First-principles data

compound  symmetry  system  functional  remark  valence band maximum below the vacuum level [eV]  lab value
Nowotny–Juza LiZnAs  -  (110) surface plane, 8.3 Å thick layer  r2SCAN  -  4.13  -
K4AgCl5  I4  (100) surface, 4.8 Å film  N12-SX  -  5.66  -
KHBr2  P63/mmc  (11-20) surface, 12.8 Å film  HSE06  -  7.09  -
Pb3SeTe2  P4/nmm  (100) surface, 11.3 Å film  PBEsol  -  4.60  -
monoclinic NbSe$_{2}$I$_{2}$  C2/m  two-dimensional (2D) nanosheet, 1 ML  LDA  -  5.38  -
tetragonal Cs$_{2}$TeCl$_{4}$Br$_{2}$  I4/mmm  (100) surface plane, 7.5 Å thick layer  HSE06  -  6.82  -
monoclinic In$_{2}$PSb  C2  (100) surface plane, 17.5 Å thick layer  r2SCAN  -  4.96  -
Hf$_{5}$S$_{7}$Se$_{3}$  -  two-dimensional (2D) nanosheet  PBEsol  -  5.88  -
MgLaNO  Pca21  (100) surface, 14.2 Å film  AM05  -  3.08  -
tetragonal SnMoO$_{4}$  I4$_{1}$md  (110) surface plane, 4.7 Å thick layer  PBEsol  not the ground state  6.69  -
HfMo2O8  -  neutral Mo vacancy in a sheet, 33-atom cell  TASK  doubtful  8.20  -
tetragonal Ag$_{2}$HgI$_{4}$  I$\bar{4}$2m  (101) surface plane, 17.0 Å thick layer  PBEsol  -  5.79  -
Sc2Bi2Sb2Te9  -  neutral Te vacancy (site 3 of 9) in a sheet, 30-atom cell  HSEsol  doubtful  5.11  -
GaAs  P42/mnm  (100) surface, 10.4 Å film  LDA  -  5.09  GaAs (F-43m): ionisation energy 5.23 eV ((100) face, c(4x4) reconstructed surface, UPS)
orthorhombic YWN$_{3}$  Ama2  (010) surface plane, 21.7 Å thick layer  PBEsol  -  4.80  -
orthorhombic NiSiSe  Pca2$_{1}$  (100) surface plane, 8.5 Å thick layer  r2SCAN+rVV10  -  4.84  -
monoclinic ZrSnSe$_{4}$  P2/c  two-dimensional (2D) nanosheet, 1 ML  LDA  -  6.08  -
tetragonal InAl$_{4}$PSb$_{4}$  I$\bar{4}$  (100) surface plane, 19.2 Å thick layer  HSEsol  -  5.34  -
tetragonal BaMgPF  P4/nmm  (101) surface plane, 7.8 Å thick layer  vdW-DF-C09  -  4.05  -
tetragonal Sr$_{2}$Cu$_{2}$ZnO$_{2}$Se$_{2}$  I4/mmm  (100) surface plane, 6.0 Å thick layer  PBEsol  -  3.51  -
rhombohedral MgHfAs$_{2}$  R3m  (11$\bar{2}$0) surface plane, 3.8 Å thick layer  PBEsol  -  4.93  -
rhombohedral TiSnPtS$_{6}$  R3  two-dimensional (2D) nanosheet, 3 layers thick  r2SCAN+D3(BJ)  doubtful: the cells may differ in a second way, such as a distortion that only some of them made, so their differences needn't come from the stated change  6.74  -
orthorhombic Sc$_{2}$Se$_{3}$  Fddd  (001) surface plane, 22.8 Å thick layer  r2SCAN+D3(BJ)  -  5.47  -
orthorhombic InCdBr$_{3}$  Pnma  (001) surface plane, 15.1 Å thick layer  HISS  -  6.18  -